Computed values

N on Se's site in Ge4Se3S (P-1) (an ordered alloy, on the 2i site with 3 Ge neighbours at a mean 2.56 Å) was studied in HSE (remark: this charge state isn't settled), where its r_min(N–Ge), charge state q = +1 equals 1.91 Å and its off-centre displacement of the N atom at charge +1 equals 0.61 Å.